DFT results

Calculations on VCs₃O₄ in I4̄2m with GGA-PBEsol yield a mean electronic relative permittivity of 3.056, a long-wavelength refractive index (mean over directions) of 1.748 and a birefringence (extraordinary less ordinary index) of 0.003.
With GGA-PBEsol, we obtain for Ga₂InP₃ in Cmc2₁ (under biaxial strain of +2.4% in the (100) plane, other dimensions fixed) (remark: doubtful) a mean electronic relative permittivity of 11.14 and a long-wavelength refractive index (mean over directions) of 3.338.
Calculations on Ga₂Si₂S₃O₃ in P1 with r2SCAN+D3(BJ)-ATM yield a mean electronic relative permittivity of 5.154 and a long-wavelength refractive index (mean over directions) of 2.270.
With GGA-PBEsol, we obtain for Ga₃BP₃Sb in Amm2 (in the Al₃BP₃Sb lattice) (remark: doubtful) a mean electronic relative permittivity of 12.19 and a long-wavelength refractive index (mean over directions) of 3.491.
With SG4, we obtain for Ga₂AgLiS₄ in I4̄ (in the LiAgGa₂Se₄ lattice) a mean electronic relative permittivity of 5.875 and a long-wavelength refractive index (mean over directions) of 2.424.
Calculations on CdBaF₄ in Cmcm with r2SCAN+D3(BJ) yield a mean electronic relative permittivity of 2.306 and a long-wavelength refractive index (mean over directions) of 1.519.
Calculations on Au₄Rb₄Se₂TeS in Imm2 (pressurized to 2 GPa) with GGA-PBEsol yield a mean electronic relative permittivity of 5.616 and a long-wavelength refractive index (mean over directions) of 2.370.
With GGA-PBEsol, we obtain for AlCsC₂S₆ in R3̄ (remark: doubtful) a mean electronic relative permittivity of 5.505 and a long-wavelength refractive index (mean over directions) of 2.346.
Calculations on K₃SbS₂Se₂ in Fmm2 with r²SCAN yield a mean electronic relative permittivity of 3.906 and a long-wavelength refractive index (mean over directions) of 1.976.
Calculations on AlHg₂LiSe₄ in I4̄ (biaxial ε∥ = +2%, (110) plane) with GGA-PBEsol (remark: doubtful) yield a mean electronic relative permittivity of 8.062 and a long-wavelength refractive index (mean over directions) of 2.839.
Measurements on AuInTe2 (amorphous) find a refractive index of 3.8 (film, at 650 nm). Calculations on AuInTe2 in P1 with r2SCAN+D4 (remark: doubtful) yield a mean electronic relative permittivity of 9.886 and a long-wavelength refractive index (mean over directions) of 3.144.
With r²SCAN, we obtain for BaAl2SnO6 in R-3 a mean electronic relative permittivity of 2.992, a long-wavelength refractive index (mean over directions) of 1.730 and a birefringence (extraordinary less ordinary index) of -0.035.
Calculations on Ga₂SiSe in I4̄2d (under biaxial strain of +1% in the (100) plane, other dimensions fixed) with r2SCAN+D3(BJ) yield a mean electronic relative permittivity of 11.18 and a long-wavelength refractive index (mean over directions) of 3.343.
Calculations on PbLi₂S₃ in Imm2 (in the Li₂SnS₃ lattice) with GGA-PBEsol (remark: doubtful) yield a mean electronic relative permittivity of 6.390 and a long-wavelength refractive index (mean over directions) of 2.528.
With DFT-LDA, we obtain for Mg2LiCuV2O8 in Amm2 a mean electronic relative permittivity of 4.734 and a long-wavelength refractive index (mean over directions) of 2.176.
As measured, unstrained InAgTe2 (I-42d) has an electronic permittivity of 6.48 (300 K, E perpendicular to [111]). As measured, unstrained InAgTe2 (chalcopyrite, I-42d) has a refractive index of 3.4. With GGA-PBEsol, we obtain for InAgTe₂ in I4̄2m (biaxial ε∥ = -1%, (110) plane) (remark: doubtful) a mean electronic relative permittivity of 10.08 and a long-wavelength refractive index (mean over directions) of 3.175.
When unstrained TiO2 (anatase, I41/amd) is measured, the electronic permittivity is 6.25 (at 600 nm) and the refractive index is 2.52 (powder, pigment). With r2SCAN+D3(BJ)-ATM, we obtain for anatase TiO₂ in I4₁/amd ([001]–[100] shear strain: +1.5%) a mean electronic relative permittivity of 6.010 and a long-wavelength refractive index (mean over directions) of 2.451.
Calculations on Sc₃YS₈ in P1 with r²SCAN yield a mean electronic relative permittivity of 7.548 and a long-wavelength refractive index (mean over directions) of 2.747.
With r2SCAN+D4, we obtain for Zn₂Cd₂Mg₂Se₅S in C2 a mean electronic relative permittivity of 5.485 and a long-wavelength refractive index (mean over directions) of 2.342.
With GGA-PBEsol, we obtain for ordered Li₃Sb₀.₅As₀.₅ in P3̄m1 ((2,2) superlattice) a mean electronic relative permittivity of 8.039 and a long-wavelength refractive index (mean over directions) of 2.835.
With GGA-PBEsol, we obtain for ordered Cd₀.₅Zn₀.₅S in R3m ([0001]–[112̄0] shear strain: +1.5%) (remark: doubtful) a mean electronic relative permittivity of 6.312 and a long-wavelength refractive index (mean over directions) of 2.512.
Calculations on InFrTe₂ in P6₃/mmc with GGA-PBEsol (remark: doubtful) yield a mean electronic relative permittivity of 10.03 and a long-wavelength refractive index (mean over directions) of 3.168.
With GGA-PBEsol, we obtain for Al4NPAs2 in P-4m2 (remark: doubtful) a mean electronic relative permittivity of 9.554, a mean lattice thermal conductivity at 300 K of 19.02 W/(m K), a lattice thermal conductivity across the c axis at 300 K of 21.97 W/(m K), a lattice thermal conductivity along the c axis at 300 K of 13.11 W/(m K), a mean lattice thermal conductivity at 300 K with a single isotope of each element of 19.02 W/(m K) and a long-wavelength refractive index (mean over directions) of 3.091.
With GGA-PBEsol, we obtain for BiAg₂NaBr₆ in R3 a mean electronic relative permittivity of 5.071, a long-wavelength refractive index (mean over directions) of 2.252 and a birefringence (extraordinary less ordinary index) of -0.030.
As measured, Li3PO4 (lithiophosphate, Pmn21) has a refractive index of 1.557 (at 589 nm, middle principal value). Calculations on Li₃PO₄ in I4̄2m with r2SCAN+D3(BJ) yield a mean electronic relative permittivity of 2.457, a long-wavelength refractive index (mean over directions) of 1.567 and a birefringence (extraordinary less ordinary index) of 0.006.
With EV93, we obtain for GaAgI₄ in I4̄ (pressurized to 3 GPa) a mean electronic relative permittivity of 4.804, a long-wavelength refractive index (mean over directions) of 2.192 and a birefringence (extraordinary less ordinary index) of 0.027.
Calculations on 2H-BaNiO3 in P63/mmc (+3% biaxial strain in the (0001) plane) with r²SCAN yield a mean electronic relative permittivity of 5.356 and a long-wavelength refractive index (mean over directions) of 2.314.
With GGA-PBEsol, we obtain for K₃GeSe₃ in C2/m a mean electronic relative permittivity of 4.585 and a long-wavelength refractive index (mean over directions) of 2.141.
With GGA-PBEsol, we obtain for Zn₃CdMg₂O₆ in P3m1 (biaxial ε∥ = +1.6%, (101̄0) plane) (remark: doubtful) a mean electronic relative permittivity of 4.901 and a long-wavelength refractive index (mean over directions) of 2.214.
Calculations on NbAg₃S₂TeSe in Cm (biaxial ε∥ = -2%, (001) plane) with r2SCAN+D3(BJ)-ATM yield a mean electronic relative permittivity of 5.631 and a long-wavelength refractive index (mean over directions) of 2.373.
With GGA-PBEsol, we obtain for Ac₂Cs₂SeS₃ in Pm a mean electronic relative permittivity of 4.758 and a long-wavelength refractive index (mean over directions) of 2.181.
Calculations on Pd₂ZrO₆ in P3̄1m (uniaxial [11̄00] strain of +1%) with GGA-PBEsol (remark: doubtful) yield a mean electronic relative permittivity of 10.22 and a long-wavelength refractive index (mean over directions) of 3.197.